First-principles data

Calculations on MnAu3 (P63/mmc) with PBEsol (remark: not the ground state) yield a net magnetic moment of 1.08 μB per atom. With r2SCAN+rVV10, we obtain for the MnTiF₆ (001) surface (Fm-3m) (11.9 Å thick layer) a net magnetic moment of 0.62 μB per atom.